Q: What does r2SCAN give for tetragonal InZnAg$_2$ (100) (I4/mmm) (slab thickness = 6.2 Å)?
A: The mean nearest-neighbour (NN) spacing is 2.857 Å, the vertical distance between the film's topmost and bottommost nuclei is 4.488 Å and the minimum distance between any two atoms is 2.818 Å.

Task: estimate the PBEsol result for rhombohedral ordered Ga$_{0.5}$Al$_{0.5}$As$_{0.5}$Sb$_{0.5}$ (R3m).
Answer: VRH shear modulus G 32.76 GPa, Young's modulus (Voigt–Reuss–Hill average) 83.06 GPa, single-crystal elastic constant C11 107.1 GPa, single-crystal elastic constant C12 39.25 GPa, single-crystal elastic constant C13 31.17 GPa and single-crystal elastic constant C33 119.6 GPa

Q: What does HSE06 give for Heusler InCu$_2$Mn (110) (slab thickness = 6.5 Å)?
A: The computed band gap is 0.0 eV.

Task: estimate the PET-OMat-S (machine-learned potential) result for Sb replacing Te (site 1 of 3) in monoclinic Hg$_2$MgTe$_3$ (Cc) (1 out of 18).
Answer: substitution energy 1.0 eV